Calculated properties

HSE gives the (001) surface of CaNa₂P₂O₇ [P1̄] (outermost layer NaO, subsurface O, from the bulk band edges) a CBM depth below vacuum of 0.78 eV.

r2SCAN+rVV10 gives the (110) surface of chalcopyrite In₀.₅Al₀.₅As (outermost layer As, subsurface InAl, from the bulk band edges) a CBM depth below vacuum of 4.04 eV.

HSE gives the (011) surface of NaLiCO3 [P1] (ending in Li over Li and O, from the bulk band edges) a CBM depth below vacuum of -0.37 eV.

HSE predicts that the (110) surface of CaTaO2N [Pmc21] (ending in O (out of Ca2ON) over Ta, ON, Ca2N (out of Ca2ON) and O, from the bulk band edges) has a CBM depth below vacuum of 1.65 eV.

HSE predicts that the (0001) surface of NdNaS₂ [R3̄m] (outermost layer half a plane of Na, subsurface S, from the bulk band edges) (remark: 4f levels left out) has a CBM depth below vacuum of 1.14 eV.

HSE predicts that the (010) surface of K2S3 [Cmc21] (ending in K over K and 2 S, from the bulk band edges) has a CBM depth below vacuum of 1.32 eV.

r2SCAN+U predicts that the (01-15) surface of SrNi4O8 [R-3m] (ending in 2 O over 2 Ni, from the bulk band edges) has a CBM depth below vacuum of 6.08 eV.

HSE gives the (101̄1) surface of ZnMg₂O₃ [P3̄m1] (outermost layer half a plane of Zn, subsurface O, from the bulk band edges) a CBM depth below vacuum of 1.00 eV.

r²SCAN gives the (101̄4) surface of PdMgO₃ [R3c] (outermost layer half a plane of O, subsurface O and Pd, from the bulk band edges) a CBM depth below vacuum of 5.98 eV.

r²SCAN gives the (101̄1) surface of Na₃As [P6₃/mmc] (outermost layer Na, subsurface 2 Na, from the bulk band edges) a CBM depth below vacuum of 2.04 eV.

HSE predicts that the (111̄) surface of C₁₂H₁₂Cl₄Cu₂N₆ [C2/c] (outermost layer H (out of 3 H), subsurface 2 H (out of 3 H) and 2 H, from the bulk band edges) has a CBM depth below vacuum of 3.43 eV.

r²SCAN gives the (100) surface of In₃P₂O₈ [I4̄3d] (outermost layer 0.5 In (out of 3 In), subsurface half a plane of O, P, 2 O, 2.5 In (out of 3 In) and 2 O, from the bulk band edges) a CBM depth below vacuum of 2.91 eV.